Calculated properties

Formula	Space group	System	Theory	Remark	E$_f$ [eV]
YPdBC	P4/nmm	neutral boron vacancy, pure-element reservoirs, 32-atom supercell	r²SCAN	-	2.5
Mg$_2$In$_5$Bi	Pbam	neutral magnesium vacancy, pure-element reservoirs, 32-atom supercell	HSE	doubtful: it includes the strain energy of another functional's geometry	0.3
SnPtSSe$_3$	P3m1	neutral platinum vacancy, pure-element reservoirs, 24-atom supercell	r2SCAN+D3(BJ)	-	3.7
Zn$_8$S$_5$SeTe$_2$	P3m1	neutral antisite sulfur on the tellurium sublattice (site 1 of 2), pure-element reservoirs, 64-atom supercell	r2SCAN+D4	-	-1.3
In$_2$Ga$_2$P$_3$As	Fmm2	neutral arsenic self-interstitial, pure-element reservoirs, 32-atom supercell	MACE-MPA-0+D3(BJ) (machine-learned potential)	-	2.3
Sr4ZnIn	P4/mmm	neutral Sr vacancy (13-fold site), 24-atom cell, from the pure elements	r2SCAN+D3(BJ)-ATM+SOC	doubtful: it includes the strain energy of another functional's geometry	1.7
Ti$_4$SnBiN$_2$	P$\bar{6}$m2	neutral nitrogen vacancy, pure-element reservoirs, 32-atom supercell	r2SCAN+rVV10	-	4.6
Co$_2$Al$_3$Si	Fd$\bar{3}$m	neutral antisite aluminum on the silicon sublattice, pure-element reservoirs, 24-atom supercell	r²SCAN	-	0.1